At the PBE+D3(BJ) level, hexagonal NbSSe (P-6m2) (+0.75% biaxial strain in the (0001) plane) shows a relative change in the (0001) interplanar spacing of -0.323 %.
According to SCAN, K2NaGaAs2 (Ibam) has a me* of 0.15 m_e.
At the DFT (PBEsol) level, Sn3TeSSe4 (Cm) shows a ρ of 5.847 g/cm³, an average nearest-neighbor distance of 2.680 Å, a cell length a of 6.642 Å, a unit cell dimension b of 11.51 Å, a unit-cell parameter c of 6.180 Å and an angle β between the conventional lattice vectors a and c of 90.43 °.
At the DFT (PBEsol) level, a two-dimensional crystal of ZrPI (+2% biaxial strain in its plane) shows a me* of 0.62 m_e.